First-principles data

r2SCAN+rVV10 gives AlB2-type TaB2 a length of lattice vector a of 3.087 Å and a c of 3.298 Å. Experimentally, TaB2 (P6/mmm) has a = 3.078 Å (hexagonal).

MS2 gives NaCl-type YbS a bulk modulus of 76 GPa. As measured, it has a bulk modulus of 72 GPa.

vdW-DF2 predicts that zinc-blende InSb (F-43m) has a length of lattice vector a of 6.842 Å. When it is measured, a = 6.479 Å (zincblende).

B3LYP predicts that CsLiSO4 (Pnma) has a calculated min. direct gap of 7.11 eV.